| Compound | Symmetry | Theory | Volume [Å³ per atom] |
|---|---|---|---|
| Bi₂Ge₂S₅ | P3̄m1, No. 164 | r²SCAN+rVV10 | 23.2 |